compound, space group, method, result
CuMgO8Se2, "P21/c, monoclinic", r2SCAN, hole mass (at 5° from a) 3.9 m_e; hole mass (along b) 5.0 m_e; hole mass (at 5° from the normal to the ab plane) 11 m_e
Br8HgK3Rb3, "R-3m, rhombohedral", r²SCAN+rVV10, hole mass (in the ab plane) 8.3 m_e; hole mass (along c) 14 m_e
DyRbTe3Zn, "Cmcm, orthorhombic", r²SCAN+rVV10 shifted to the HSE06 gap, refractive index at long wavelengths 2.56; electronic permittivity 6.53; refractive index at 589 nm 2.85; birefringence at long wavelengths 0.169; birefringence at 589 nm 0.328; onset of direct absorption at 1 per μm 2.26 eV
AuPdSr6, "R-3, rhombohedral", r2SCAN, shear modulus 9.9 GPa; Young's modulus 25.1 GPa; Poisson ratio 0.27; density 3.84 g/cm³; hydrostatic bulk modulus 17.8 GPa; universal anisotropy index 0.23
Ba2CuF14Mo2, "C2/c, monoclinic", r²SCAN+U, hole mass (at 11° from the normal to the bc plane) 48 m_e
TlAgMoCl6, P21, r²SCAN+U+rVV10, nearest neighbours (Mo–Cl) 2.41 Å; nearest neighbours (Ag–Cl) 2.50 Å; nearest neighbours (Tl–Cl) 3.02 Å
Ag4Ca3Ga2, "C2/m, monoclinic", r2SCAN, shear modulus 21.8 GPa; Young's modulus 57.6 GPa; Poisson ratio 0.32; density 5.63 g/cm³; hydrostatic bulk modulus 50.4 GPa; universal anisotropy index 0.46
As4Hf2NiPd3Zr, "Pm, monoclinic", r2SCAN, "electrons per atom (filled shells, Hf 5d) 3.0; band centre from the Fermi level (filled shells, Hf 5d) -3.25 eV; electrons per atom (filled shells, Zr 4d) 3.1; band centre from the Fermi level (filled shells, Zr 4d) -3.07 eV; electrons per atom (filled shells, Ni 3d) 8.9; band centre from the Fermi level (filled shells, Ni 3d) -2.14 eV"
C2STe3Y6, "C2/m, monoclinic", r2SCAN, colour CIELAB (L*) 66; colour CIELAB (a*) -3; colour CIELAB (b*) 8; colour CIELAB (C*) 9
Lu2Zn17, "P63/mmc, hexagonal", r2SCAN, computed band gap 0.00 eV
Ca2Cl9Cs3Tl, "P-3m1, trigonal", r²SCAN+rVV10, electron mass (in the ab plane) 6.3 m_e; electron mass (along c) 26 m_e
Ga2S3, "R-3m, rhombohedral", r²SCAN+rVV10 shifted to the HSE06 gap, refractive index at 589 nm (across c) 3.04; refractive index at 589 nm (along c) 2.94